Task: estimate the r2SCAN+U result for Rb3Co(NO3)Cl4 (Pnma) (remark: without LO-TO splitting).
Answer: highest zone-center phonon 1420 cm⁻¹

Q: What does r2SCAN give for Mn₂CrVSe₆ (R3, rhombohedral) (remark: without LO-TO splitting)?
A: The highest zone-center phonon is 240 cm⁻¹.

Q: What does r2SCAN give for BaAlSi₅O₂N₇ (P1, triclinic) (remark: without LO-TO splitting)?
A: The highest zone-center phonon is 1135 cm⁻¹.

Q: What does r2SCAN give for Sc₁₁Ru₄ (Fm3̄m, cubic) (remark: without LO-TO splitting)?
A: The highest zone-center phonon is 284 cm⁻¹.

Task: estimate the r2SCAN+U result for CrHfF₆ (I4/mmm, tetragonal) (remark: has imaginary modes; without LO-TO splitting).
Answer: highest zone-center phonon 662 cm⁻¹

Task: estimate the r2SCAN result for α-BP₃N₆ (remark: without LO-TO splitting).
Answer: highest zone-center phonon 1333 cm⁻¹

Q: What does r2SCAN+rVV10 give for C₈H₂₄O₁₂Si₈ (R3̄, rhombohedral) (remark: without LO-TO splitting)?
A: The highest zone-center phonon is 3135 cm⁻¹.

Q: What does r2SCAN give for Ca9O2F14 (P-3) (remark: without LO-TO splitting)?
A: The highest zone-center phonon is 535 cm⁻¹.

Task: estimate the r2SCAN result for orthorhombic perovskite barium hafnium sulfide (remark: without LO-TO splitting).
Answer: highest zone-center phonon 360 cm⁻¹

Task: estimate the r2SCAN result for Bi₆HfO₈(PO₄)₂ (C2, monoclinic) (remark: without LO-TO splitting).
Answer: highest zone-center phonon 1118 cm⁻¹

Q: What does r2SCAN give for SrCu₂TiS₄ (I222, orthorhombic) (remark: has imaginary modes; without LO-TO splitting)?
A: The highest zone-center phonon is 409 cm⁻¹.

Q: What does r2SCAN+rVV10 give for BiInS₂ (C2/m, monoclinic) (remark: without LO-TO splitting)?
A: The highest zone-center phonon is 326 cm⁻¹.

Q: What does r2SCAN give for RhV₃O₉ (C2/c, monoclinic) (remark: without LO-TO splitting)?
A: The highest zone-center phonon is 988 cm⁻¹.

Task: estimate the r2SCAN result for CaCoN₃ (C2/m, monoclinic) (remark: without LO-TO splitting).
Answer: highest zone-center phonon 1962 cm⁻¹

Task: estimate the r2SCAN+U result for Ca₂Mn₂Si₄O₁₁(OH)₄·2H₂O (C2, monoclinic) (remark: without LO-TO splitting).
Answer: highest zone-center phonon 3754 cm⁻¹

Q: What does r2SCAN give for Y3MnAu5 (R-3) (remark: without LO-TO splitting)?
A: The highest zone-center phonon is 193 cm⁻¹.